1. amorphous Al2O3 surface with an OH density of 7.2 nm⁻², MoO2Cl2 adsorbed on a full inhibitor layer of (dimethylamino)trimethylsilane (bound by SiMe3(NMe2) + H* → SiC3H9* + C2H7N; 2.7 per nm²), cell footprint 1.11 nm²: transition-state theory on optB88-vdW//r2SCAN+rVV10 (remark: not checked against measurements; one patch of a glass that a learned potential made; the slab has a lower form; with estimated vibrations) activation energy of non-dissociative desorption at 400 °C (Arrhenius) 0.64 eV, log10 k_des (k_des in s⁻¹) for desorption of the intact molecule at 250 °C 10.3, log10 k_des (k_des in s⁻¹) for desorption of the intact molecule at 400 °C 11.7, log10 k_des (k_des in s⁻¹) for desorption of the intact molecule at 550 °C 12.5
2. bare Mo(110), MoCl5 adsorbed on a full inhibitor layer of pivalic acid (bound by tBuCOOH → C5H9O* + O* + ½ H2; 2.6 per nm²), 1.54 nm² cell: transition-state theory on r2SCAN+rVV10 (remark: not checked against measurements; it binds more strongly between the inhibitors; the adsorbed precursor is ionized, so this holds only at about one per cell; with estimated vibrations) activation energy of non-dissociative desorption at 400 °C (Arrhenius) 0.99 eV, lg(A/s⁻¹) for desorption of the undissociated molecule, T = 400 °C 16.8, log10 k_des (k_des in s⁻¹) for desorption of the intact molecule at 250 °C 7.2, log10 k_des (k_des in s⁻¹) for desorption of the intact molecule at 400 °C 9.4, log10 k_des (k_des in s⁻¹) for desorption of the intact molecule at 550 °C 10.7
3. Si(100)-(2×1) with one Si–OH and one Si–H per dimer and all Si–OH sites along the same edge of the row, aniline adsorbed, cell footprint 1.18 nm²: transition-state theory on optB88-vdW//r2SCAN+rVV10 (remark: not checked against measurements) activation energy of non-dissociative desorption at 250 °C (Arrhenius) 0.77 eV, log10 k_des (k_des in s⁻¹) for desorption of the intact molecule at 150 °C 8.7, log10 k_des (k_des in s⁻¹) for desorption of the intact molecule at 250 °C 10.4, log10 k_des (k_des in s⁻¹) for desorption of the intact molecule at 350 °C 11.6, log10 k_des (k_des in s⁻¹) for desorption of the intact molecule at 450 °C 12.4
4. pristine W(110), tris(dimethylamino)silane adsorbed on a full inhibitor layer of (dimethylamino)trimethylsilane (bound by SiMe3(NMe2) → SiC5H14N* + ½ H2; 2.0 per nm²), less one molecule per cell,, cell footprint 1.48 nm²: transition-state theory on optB88-vdW//r2SCAN+rVV10 (remark: not checked against measurements; with estimated vibrations) activation energy of non-dissociative desorption at 250 °C (Arrhenius) 1.35 eV, log10 k_des (k_des in s⁻¹) for desorption of the intact molecule at 150 °C 5.0, log10 k_des (k_des in s⁻¹) for desorption of the intact molecule at 250 °C 8.1, log10 k_des (k_des in s⁻¹) for desorption of the intact molecule at 350 °C 10.2
5. amorphous Si2N2O with 1.7 NH2, 3.4 OH and 3.4 NH per nm², GeCl4 adsorbed, 1.18 nm² cell: transition-state theory on r2SCAN+rVV10 (remark: not checked against measurements; includes a surface proton's move; one patch of a glass that a learned potential made; the slab has a lower form) activation energy of non-dissociative desorption at 250 °C (Arrhenius) 0.61 eV, lg(A/s⁻¹) for desorption of the undissociated molecule, T = 250 °C 17.6, log10 k_des (k_des in s⁻¹) for desorption of the intact molecule at 150 °C 10.3, log10 k_des (k_des in s⁻¹) for desorption of the intact molecule at 250 °C 11.7, log10 k_des (k_des in s⁻¹) for desorption of the intact molecule at 350 °C 12.6
6. a-Si3N4 with 4.3 NH2/nm² and 4.3 NH/nm², tris(acetylacetonato)ruthenium adsorbed on a full inhibitor layer of acetic acid (bound by AcOH + NH2* → C2H3O2* + NH3; 4.3 per nm²), less one molecule per cell,, cell footprint 1.16 nm²: transition-state theory on HSE06-D3(BJ)//r2SCAN+rVV10 (remark: not checked against measurements; one patch of a glass that a learned potential made; the slab has a lower form; with estimated vibrations) activation energy of non-dissociative desorption at 250 °C (Arrhenius) 1.11 eV, log10 k_des (k_des in s⁻¹) for desorption of the intact molecule at 150 °C 6.0, log10 k_des (k_des in s⁻¹) for desorption of the intact molecule at 250 °C 8.6, log10 k_des (k_des in s⁻¹) for desorption of the intact molecule at 350 °C 10.3
7. amorphous SiO2 with 4.1 OH per nm², MoCl5 adsorbed on a full inhibitor layer of phenylphosphonic acid (bound by PhPO3H2 + OH* → PC6H6O3* + H2O; 3.4 per nm²), less one molecule per cell,, 1.45 nm² cell: transition-state theory on optB88-vdW//r2SCAN+rVV10 (remark: not checked against measurements; one patch of a glass that a learned potential made; the slab has a lower form; with estimated vibrations) activation energy of non-dissociative desorption at 400 °C (Arrhenius) 1.88 eV, log10 k_des (k_des in s⁻¹) for desorption of the intact molecule at 250 °C -0.5, log10 k_des (k_des in s⁻¹) for desorption of the intact molecule at 400 °C 3.5, log10 k_des (k_des in s⁻¹) for desorption of the intact molecule at 550 °C 6.1
8. amorphous HfO2 surface with an OH density of 6.7 nm⁻², HfI4 adsorbed on a full inhibitor layer of butylphosphonic acid (bound by BuPO3H2 + OH* → PC4H10O3* + H2O; 3.3 per nm²), less one molecule per cell,, cell footprint 1.19 nm²: transition-state theory on HSE06-D3(BJ)//r2SCAN+rVV10 (remark: not checked against measurements; one patch of a glass that a learned potential made; with estimated vibrations) activation energy of non-dissociative desorption at 250 °C (Arrhenius) 2.01 eV, log10 k_des (k_des in s⁻¹) for desorption of the intact molecule at 150 °C -5.9, log10 k_des (k_des in s⁻¹) for desorption of the intact molecule at 250 °C -1.3, log10 k_des (k_des in s⁻¹) for desorption of the intact molecule at 350 °C 1.8
9. hydroxylated monoclinic ZrO2(-111), with 4.5 bridging OH per nm², MoCl5 adsorbed on a full inhibitor layer of acetic acid (bound by AcOH + OH* → C2H3O2* + H2O; 4.5 per nm²), less one molecule per cell,, 1.33 nm² cell: transition-state theory on r2SCAN+rVV10 (remark: not checked against measurements; with estimated vibrations) activation energy of non-dissociative desorption at 400 °C (Arrhenius) 0.86 eV, lg(A/s⁻¹) for desorption of the undissociated molecule, T = 400 °C 17.8, log10 k_des (k_des in s⁻¹) for desorption of the intact molecule at 250 °C 9.4, log10 k_des (k_des in s⁻¹) for desorption of the intact molecule at 400 °C 11.3, log10 k_des (k_des in s⁻¹) for desorption of the intact molecule at 550 °C 12.5
10. pristine Cu(111), tricarbonyl(trimethylenemethane)ruthenium adsorbed on a full inhibitor layer of acetylacetone (enol) (bound by Hacac → C5H7O2* + ½ H2; 2.7 per nm²), less one molecule per cell,, cell footprint 1.48 nm²: transition-state theory on optB88-vdW//r2SCAN+rVV10 (remark: not checked against measurements; the inhibitors move aside, over an unknown barrier; with estimated vibrations) activation energy of non-dissociative desorption at 250 °C (Arrhenius) 0.61 eV, log10 k_des (k_des in s⁻¹) for desorption of the intact molecule at 150 °C 10.3, log10 k_des (k_des in s⁻¹) for desorption of the intact molecule at 250 °C 11.7, log10 k_des (k_des in s⁻¹) for desorption of the intact molecule at 350 °C 12.6
11. TiN (100), bare, trimethylgallium adsorbed, cell footprint 1.16 nm²: transition-state theory on rev-vdW-DF2//r2SCAN+rVV10 (remark: not checked against measurements) activation energy of non-dissociative desorption at 250 °C (Arrhenius) 1.12 eV, log10 k_des (k_des in s⁻¹) for desorption of the intact molecule at 150 °C 5.6, log10 k_des (k_des in s⁻¹) for desorption of the intact molecule at 250 °C 8.2, log10 k_des (k_des in s⁻¹) for desorption of the intact molecule at 350 °C 9.9, log10 k_des (k_des in s⁻¹) for desorption of the intact molecule at 450 °C 11.1
12. bare Ru(0001), (3-aminopropyl)triethoxysilane adsorbed, 1.01 nm² cell: transition-state theory on optB88-vdW//r2SCAN+rVV10 (remark: not checked against measurements; crowded by its periodic images) activation energy of non-dissociative desorption at 250 °C (Arrhenius) 2.25 eV, log10 k_des (k_des in s⁻¹) for desorption of the intact molecule at 150 °C -6.2, log10 k_des (k_des in s⁻¹) for desorption of the intact molecule at 250 °C -1.0, log10 k_des (k_des in s⁻¹) for desorption of the intact molecule at 350 °C 2.4, log10 k_des (k_des in s⁻¹) for desorption of the intact molecule at 450 °C 4.9
13. pristine Co(0001), H2O adsorbed on a full inhibitor layer of aniline (bound by aniline → C6H6N* + ½ H2; 2.0 per nm²), cell footprint 1.47 nm²: transition-state theory on rev-vdW-DF2//r2SCAN+rVV10 (remark: r2SCAN+rVV10 missed its lab check on layers' densities and losses; includes a rearrangement of the surface) activation energy of non-dissociative desorption at 250 °C (Arrhenius) 0.37 eV, log10 k_des (k_des in s⁻¹) for desorption of the intact molecule at 150 °C 11.0, log10 k_des (k_des in s⁻¹) for desorption of the intact molecule at 250 °C 11.9, log10 k_des (k_des in s⁻¹) for desorption of the intact molecule at 350 °C 12.5, log10 k_des (k_des in s⁻¹) for desorption of the intact molecule at 450 °C 12.8
14. amorphous TiO2 surface with an OH density of 4.1 nm⁻², HfCl4 adsorbed on a full inhibitor layer of butylphosphonic acid (bound by BuPO3H2 + OH* → PC4H10O3* + H2O; 3.4 per nm²), cell footprint 1.46 nm²: transition-state theory on r2SCAN+rVV10 (remark: not checked against measurements; one patch of a glass that a learned potential made; with estimated vibrations) activation energy of non-dissociative desorption at 250 °C (Arrhenius) 1.67 eV, lg(A/s⁻¹) for desorption of the undissociated molecule, T = 250 °C 17.4, log10 k_des (k_des in s⁻¹) for desorption of the intact molecule at 150 °C -2.5, log10 k_des (k_des in s⁻¹) for desorption of the intact molecule at 250 °C 1.3, log10 k_des (k_des in s⁻¹) for desorption of the intact molecule at 350 °C 3.9